Simulation summary

transition-state theory on optB88-vdW//r2SCAN+rVV10 (no better than guessing on published processes) gives the initial uptake of WF6 after the inhibitor aniline (100 Pa; a layer with a one-molecule gap in each cell wherever it stays) on bare TiN(100) versus amorphous SiO2 with 4.1 OH per nm² (precursor at 10 Pa) (remark: r2SCAN+rVV10 missed its lab check on sticking probabilities; first steps on ideal surfaces, not a film's selectivity; one patch of a glass that a learned potential made; the slab has a lower form; this approach missed its lab check on selectivity; uptake on TiN(100) is rough) a log10 of the uptake rate ratio, TiN(100) versus SiO2, 250 °C of 6.2, a log10 of the uptake rate ratio, TiN(100) versus SiO2, 400 °C of 5.5 and a log10 of the uptake rate ratio, TiN(100) versus SiO2, 550 °C of 4.8.